DFT results

bare Mo(110) vs. methylated a-SiO2 as a SiOCH model (2.8 nm⁻² Si-CH3, 1.4 nm⁻² OH), initial uptake of MoCl5 after the inhibitor pyridine (100 Pa; a layer with a one-molecule gap in each cell wherever it stays), precursor at 10 Pa by transition-state theory on r²SCAN+rVV10 (no better than guessing on published processes) (remark: this method missed its lab check on sticking probabilities; first steps on ideal surfaces, not a film's selectivity; one patch of a glass that a learned potential made; the slab may have a lower form; this approach missed its lab check on selectivity; uptake on Mo(110) may be too high) -> log10 of the uptake rate ratio of Mo(110) to SiOCH at 250 °C 3.3, log10 of the uptake rate ratio of Mo(110) to SiOCH at 400 °C 3.7, log10 of the uptake rate ratio of Mo(110) to SiOCH at 550 °C 3.8